* R-3c LaAlO3(01-12) on P4/nmm SnO(001): r2SCAN+rVV10 shortest nearest-neighbour distance across the interface 2.25 Å
* P6$_{3}$/mmc MoSe$_{2}$(0001)/Fm$\bar{3}$m BaF$_{2}$(111) heterostructure: r2SCAN+rVV10 with HSE06 band edges valence band offset (film relative to the substrate) 3.65 eV, conduction band offset (film relative to the substrate) -3.78 eV
* R$\bar{3}$m YOF(0001)/I4$_{1}$/amd TiO$_{2}$(101) heterostructure: r2SCAN+rVV10 with HSE06 band edges valence band offset (film relative to the substrate) 0.13 eV, conduction band offset (film relative to the substrate) 3.20 eV
* largely disordered TlZn electrode on a-ZrO$_{2}$, with 2 O/nm² at the interface: r2SCAN (remark: a learned potential made the glass) work function of the separated electrode 4.679 eV, work of separation with slabs frozen at the interface geometry 1.961 J/m2
* R-3m NaN3(01-12) on Pnna BiTaO4(010): r2SCAN+rVV10 ideal work of separation (W$_{sep}$) 0.30 J/m2, shortest nearest-neighbour distance across the interface 2.61 Å, interface dipole (ID) 0.28 eV
* Pbca ZnSb(001) deposited on P2$_{1}$/c Ba$_{2}$TiO$_{4}$(001): r2SCAN+rVV10 ideal work of separation (W$_{sep}$) 0.72 J/m2, shortest nearest-neighbour distance across the interface 2.00 Å, interface dipole (ID) 3.29 eV
* Au(111) bonded to MgTiO$_{3}$(10$\bar{1}$4): r2SCAN+rVV10 (remark: this method failed a lab check: a work of adhesion's change between two substrates) separation work 0.68 J/m2, work of adhesion (capped at twice the metal surface energy) 0.68 J/m2, wetting angle 117 °
* Pm$\bar{3}$m SrZrO$_{3}$(100) deposited on P$\bar{3}$m1 Pr$_{2}$O$_{2}$S(0001): r2SCAN+rVV10 ideal work of separation (W$_{sep}$) 1.28 J/m2, shortest nearest-neighbour distance across the interface 2.07 Å, interface dipole (ID) 0.31 eV
* Fm-3m ScAs(100) on Im-3m Mo(100): r2SCAN+rVV10 ideal work of separation (W$_{sep}$) 2.81 J/m2, shortest nearest-neighbour distance across the interface 2.52 Å, ΔΦ (film relative to the substrate) 0.28 eV
* Ta3Cu on amorphous HfSiO4: r2SCAN (remark: a learned potential made the glass; this method failed a lab check: effective work function on HfO₂) effective metal work function 4.063 eV
* Fm$\bar{3}$m Rb$_{2}$SnCl$_{6}$(100) deposited on Fm$\bar{3}$m RbCl(100): r2SCAN+rVV10 ideal work of separation (W$_{sep}$) 0.15 J/m2, shortest nearest-neighbour distance across the interface 3.32 Å, interface dipole (ID) -0.09 eV
* P4/mmm NbRu(101) on F-43m ZnTe(100): r2SCAN+rVV10 shortest nearest-neighbour distance across the interface 2.44 Å, interface dipole (ID) 0.67 eV
* Mo0.25W0.75Te2 on PtSe2: r2SCAN+rVV10 with HSE06 band edges (remark: this method failed a lab check: barrier for holes) valence band offset (bottom layer relative to the top layer) -0.872 eV
* largely disordered Ca electrode on a-Al$_{2}$O$_{3}$, with 7 O/nm² at the interface: r2SCAN with HSE06 band edges (remark: a learned potential made the glass; doubtful) hole Schottky barrier 5.425 eV
* In$_{0.375}$Al$_{0.4375}$Ga$_{0.1875}$N–Al$_{0.8125}$In$_{0.1875}$N heterointerface, pseudomorphic on In$_{0.1875}$Ga$_{0.8125}$N(0001): HSE06+SOC conduction band offset (second layer relative to the first layer) 0.860 eV, theoretical bandgap of the first layer 2.471 eV, theoretical bandgap of the second layer 3.656 eV
* Mo(100)/1L phosphorene: r2SCAN+rVV10 with HSE06 band edges (remark: the sheet didn't stay whole; this method failed a lab check: a barrier's change between two contacts, against spectra) electron Schottky barrier 0.836 eV, hole Schottky barrier 0.681 eV
* Fd-3m Si(100) on I41/amd TiO2(112): r2SCAN+rVV10 with HSE06 band edges valence band offset (film relative to the substrate) 2.55 eV, conduction band offset (film relative to the substrate) 0.07 eV; vs measured: the interface of Si with TiO2 (amorphous): conduction band offset = 0.1 eV (TiO2's edge is the higher, film); the interface of Si with TiO2 (anatase): valence band offset = 1 eV (Si's edge is the higher, film, amorphous interfacial layer present, temperature-dependent leakage current)
* YGa2 on ZnSe(001): r2SCAN with HSE06 band edges (remark: this method failed its lab check) electron Schottky barrier 0.71 eV, hole Schottky barrier 1.58 eV
* F$\bar{4}$3m ZnSe(110)/I$\bar{4}$2d ZnSnAs$_{2}$(110) heterostructure: r2SCAN+rVV10 with dielectric-dependent hybrid r2SCAN band edges (remark: not checked against measurements) valence band offset (film relative to the substrate) -1.16 eV, conduction band offset (film relative to the substrate) 0.96 eV
* Al$_{0.3125}$In$_{0.6875}$As–In$_{0.8125}$Ga$_{0.1875}$As$_{0.8125}$P$_{0.1875}$ heterointerface, pseudomorphic on In$_{0.6875}$Ga$_{0.3125}$As(001): HSE06+SOC conduction band offset (second layer relative to the first layer) -0.304 eV, valence band offset (first layer relative to the second layer) -0.085 eV, theoretical bandgap of the first layer 0.982 eV, theoretical bandgap of the second layer 0.593 eV
* I4/mmm La2O2Te(103) on C2/m SrBi2O4(100): r2SCAN+rVV10 with HSE06 band edges valence band offset (film relative to the substrate) 1.75 eV, conduction band offset (film relative to the substrate) 0.83 eV
* a-Hf$_{0.9}$Si$_{0.1}$O$_{1.45}$N$_{0.36}$/4H-SiC heterojunction: r2SCAN with hybrid band edges (remark: a learned potential made the glass) valence band offset (semiconductor relative to the insulator) 1.331 eV
* ZrSi/InGaP$_{2}$(001) Schottky contact: r2SCAN specific interfacial energy 0.34 J/m2
* P2$_{1}$/m TaSe$_{3}$(10$\bar{1}$) on top of R3m GeTe(11$\bar{2}$0): r2SCAN+rVV10 with HSE06 band edges (remark: this method failed a lab check: a barrier's change between two metals on one substrate) electron Schottky barrier 0.79 eV
* Pnma NiSi(011) on top of F$\bar{4}$3m CdTe(100): r2SCAN+rVV10 with HSE06 band edges (remark: this method failed a lab check: a barrier's change between two metals on one substrate) electron Schottky barrier 0.67 eV, hole Schottky barrier 0.63 eV
* P$\bar{4}$m2 Ga$_{2}$AsP(100) [zincblende (110)]/I$\bar{4}$2d ZnSnP$_{2}$(110) heterostructure: r2SCAN+rVV10 (remark: not checked against measurements) valence band offset (film relative to the substrate) 0.10 eV, conduction band offset (film relative to the substrate) 0.21 eV
* I4/mmm Sr$_{2}$ZnN$_{2}$(001)/P6$_{3}$/mmc MoS$_{2}$(0001) heterostructure: r2SCAN+rVV10 with HSE06 band edges valence band offset (film relative to the substrate) 0.69 eV, conduction band offset (film relative to the substrate) 0.87 eV
* In in place of Al or Ga at the interface of AlN on GaN(0001), 2.85×10¹⁴ per cm²: r2SCAN energy to transfer the dopant from the GaN interior to the interface -0.13 eV, energy to transfer the dopant from the AlN interior to the interface 0.00 eV, dopant energy in bulk AlN relative to bulk GaN -0.12 eV
* Pm$\bar{3}$m SrZrO$_{3}$(100) deposited on P$\bar{4}$m2 CdZnTe$_{2}$(001) [zincblende (100)]: r2SCAN+rVV10 ideal work of separation (W$_{sep}$) 0.87 J/m2, shortest nearest-neighbour distance across the interface 2.03 Å, interface dipole (ID) -1.49 eV
* amorphous-SiO$_{2}$/mostly crystalline HfO$_{2}$ interface with an oxide layer of Al and Po in a 50:50 ratio: r2SCAN (remark: a learned potential made the glass) added thickness 2.577 Å, energy per cation relative to the crystalline oxide 0.135 eV
* P6/mmm SrPd5(0001) on P63/mmc MoS2(0001): r2SCAN+rVV10 with HSE06 band edges (remark: this method failed a lab check: a barrier's change between two metals on one substrate) electron Schottky barrier 0.51 eV, hole Schottky barrier 0.93 eV
* Aea2 Si2CN4(100) on Fm-3m Cu(110): r2SCAN+rVV10 (remark: this method missed its lab check) film's out-of-plane static permittivity 5.12